Simulation summary

monoclinic RbSnH (P2₁/m), at the lattice parameters of KSnH; HSE06; calculated energy gap: 1.1 eV
tetragonal WRu₃AlGa (I4/mmm); HSE12s; calculated energy gap: 0.0 eV